{"formula": "zinc-blende BP", "case": "Mn in an interstitial position, Δμi = 0 for all elements, relative to the elemental phases", "xc": "r2SCAN with HSE06 band edges", "remark": "a lower state may be missing; not checked against measurements", "defect formation energy at mid-gap [eV]": 3.75, "q minimizing the formation energy E_f(q) at EF = Eg/2 above the VBM [e]": 0.00}
{"formula": "P42/nmc tetragonal HfO2 containing 9.38% yttrium and 9.38% vanadium on the metal sites", "case": "stress-free, Hf26Y3V3O64 SQS supercell, one configuration", "xc": "r2SCAN+rVV10", "remark": "not checked against measurements", "shortest pseudocubic lattice parameter [Å]": 5.063, "bpc (apc ≤ bpc ≤ cpc) [Å]": 5.089, "length of the longest pseudocubic cell edge [Å]": 5.183}